DFT results

According to r2SCAN+rVV10, chalcopyrite silver aluminum selenide has an elongation of the equilibrium shape of 1.19, a flatness of the equilibrium shape of 1, a share of the equilibrium shape on its main form of face of 49 %, a mean surface energy of the equilibrium shape of 0.55 J/m², a formation energy of a 5 nm particle of -0.605 eV per atom and a sphericity of the equilibrium shape of 0.92.
At the r2SCAN+rVV10 level, La2Hf3O9 (C2/m) shows a density of 7.86 g/cm³, an energy above competing phases of 99 meV/atom and a cohesive energy of 7.66 eV/atom.
At the DFT-r2SCAN level, the (01-18) facet of rhombohedral CrO2Sn (R-3m) shows a work function of 3.5 eV.
According to DFT-r2SCAN, the (111) surface of Ti3Cu3O (Fd-3m) (remark: on the Ti side of (111), next to Ti) has a barrier to splitting adsorbed H2 in r2SCAN of 0.09 eV and a transition-state energy for splitting H2 in r2SCAN of -0.29 eV.
At the r2SCAN+rVV10 level, monoclinic AsInS (P2_1/m) shows a shear modulus of 32 GPa and a Young's modulus of 82 GPa.
At the DFT-r2SCAN level, the (111) facet of orthorhombic magnesium tantalate (Pbcn) shows a surface energy of 1.4 J/m².
According to DFT-r2SCAN, Hf3Ru3GeAs2 (P-62m) has a density of 12.16 g/cm³, an energy above competing phases of -11 meV/atom, a cohesive energy of 6.15 eV/atom and a states at Fermi level of 0.45 per eV per atom.
At the r2SCAN, against HSE06's band edges level, the Sc interstitial in tetragonal ordered Hf0.25Zr0.75O2 (I-42m) shows a defect's donor level, below the conduction-band bottom of 1.23 eV, a defect's acceptor level, above the valence-band top of 4.99 eV and a defect's deepest level, from the nearer band edge of 1.74 eV.